Calculated properties

Within r²SCAN, KSb(PO4)2 (R-3) is found to have an electronic dielectric constant of 2.71.

monoclinic F₃HgTl₃ (Cm, no. 8) was studied in optB86b-vdW, where its magnetization M equals 0.00 μB per atom.

orthorhombic AlF₅Sn (Immm, no. 71) was studied in r²SCAN, where its heat of formation equals -3.15 eV/atom.

Within r²SCAN, cubic ordered Sr₀.₅Ca₀.₅Rh₂ (F4̄3m, no. 216) is found to have a ρ of 8.16 g/cm3, a cohesion energy of 4.62 eV/atom and a DOS(EF) of 1.21 per eV per atom.